Calculated properties

TlAgSe2 [P-31m] / r2SCANh / net magnetic moment: 0.1 μB/atom